First-principles data

According to HSE06, a N interstitial defect in ZnO (total spin moment of 2 μB in the +1 charge state and 1 μB in the 0 charge state) (remark: such barriers missed their lab check, and real ones can be far lower) has a classical thermal barrier for electron capture from the 1D configuration-coordinate model, starting charge state +1 of 0.09 eV and a ΔEb for hole capture, q = 0 (classical, from potential energy curves along the configuration coordinate) of 0.25 eV.
According to r2SCAN with semicore states, an O atom (bonded to 2 In and 1 Ga at 1.91 to 2.12 Å) in amorphous InGaZnO4 of low density (4.75 g/cm³) (defect-free, quenched sample 8) (remark: such values missed their lab check; a learned potential made the glass) has a ¹⁷O quadrupole coupling C_Q (eQV_zz/h) of 5.98 MHz.
At the HSE06 on r2SCAN geometries level, an In atom (neighbours O at 2.12, 2.18, 2.23, 2.28 and 2.30 Å; H at 1.91 Å; nearest metal In at 3.15 Å; 1.91 Å from the defect) at interstitial H (charge -1; as H on metal; nearest metals In at 1.9 Å, In at 1.9 Å, In at 3.0 Å, In at 3.1 Å and In at 3.4 Å) in amorphous In-Zn oxide (In:Zn = 2:1) (remark: such values missed their lab check, which had only other elements; a learned potential made the glass; the structure isn't a minimum in HSE06; usually not the lowest form at this charge) shows a ¹¹⁵In quadrupolar coupling constant C_Q of -240 MHz and an EFG asymmetry parameter η of 0.23.
At the harmonic transition-state theory on rev-vdW-DF2 level, the reaction CH3OH* → CH3O* + H* on Ru/Si-terminated CsCl-type RuSi(110) (remark: this method missed its lab check on barriers) shows a log10 of the rate constant of the forward reaction in s⁻¹ at 200 °C of 7.1, a log10 of the rate constant of the forward reaction in s⁻¹ at 300 °C of 8.1, a log10 of the rate constant of the forward reaction in s⁻¹ at 400 °C of 8.7, a log₁₀(k_−1/s⁻¹), reverse step, per site with θ = 1 for each reacting adsorbate, T = 300 °C of 5.0 and a log10 of the reactive uptake coefficient per gas-surface collision at T = 300 °C of -3.4.